DFT-r2SCAN gives SrY4Mg5 (P4/mmm) an energy of formation of -0.09 eV per atom.

DFT-r2SCAN predicts that C-type Ho2O3 has an energy of formation of -3.94 eV per atom. When it is measured, the formation enthalpy is -449.5 kcal/mol (body-centred cubic, 298.15 K).

DFT-r2SCAN predicts that Hf3YN4 (Cmmm, orthorhombic) has an energy of formation of -1.93 eV per atom.

DFT-r2SCAN gives GaSi3C3N (Pm, monoclinic) an energy of formation of -0.40 eV per atom.

DFT-r2SCAN predicts that rock-salt CaPo has an energy of formation of -1.65 eV per atom.

DFT-r2SCAN predicts that A15 Mo3Ge (Pm-3n, cubic) has an energy of formation of -0.16 eV per atom. In the lab, it shows a formation enthalpy of -21 kJ/mol.

DFT-r2SCAN predicts that chalcopyrite AlCuTe2 has an energy of formation of -0.43 eV per atom.

DFT-r2SCAN predicts that SnCd6O8 (Fm-3m, cubic) has an energy of formation of -1.38 eV per atom.

DFT-r2SCAN predicts that Ir3Si (I4/mcm) has an energy of formation of -0.40 eV per atom. In the lab, it shows a formation enthalpy of -36.7 kcal/mol (298 K).

DFT-r2SCAN predicts that MoVTi3 (P2_1/m, monoclinic) has an energy of formation of -0.05 eV per atom.

DFT-r2SCAN predicts that CuSm3GeS7 (P6_3, hexagonal) has an energy of formation of -1.71 eV per atom.

DFT-PBEsol predicts that Ga16Pd3Y4 (P4/mmm, tetragonal) has an energy of formation of -0.62 eV per atom.

DFT-r2SCAN predicts that Ga2ZnGeN4 (Pmn2_1, orthorhombic) has an energy of formation of -0.48 eV per atom.

DFT-PBEsol predicts that MgBa4 (I4/mmm, tetragonal) has an energy of formation of -0.01 eV per atom.

DFT-r2SCAN predicts that Ta2ZrC2 (Immm, orthorhombic) has an energy of formation of -0.76 eV per atom.

r²SCAN+rVV10 gives chalcopyrite InCuSe2 an energy of formation of -0.54 eV per atom. In experiments on it, the formation enthalpy is -200 kJ/mol.